RbSbSe$_{2}$ (C2/c, no. 15) / DFT-HSE06 / calculated E$_{g}$ 2.0 eV
Ba2Ag2Te3 (R-3m) / r2SCAN+rVV10 / calculated E$_{g}$ 1.6 eV
Li$_{2}$SiS$_{3}$ (Cmc2$_{1}$, no. 36) / DFT-HSE06 / calculated E$_{g}$ 4.1 eV
Cs$_{2}$LiAlAs$_{2}$ (Ibam, no. 72) / DD-RSH-CAM with spin-orbit coupling / calculated E$_{g}$ 2.4 eV